AgPdN2 (space group #194); MS1; DOS near E_F (about ±0.2 eV): 0.813 states/eV per atom
AlSc2C MAX phase; PBEsol; DOS near E_F (about ±0.2 eV): 0.648 states/eV per atom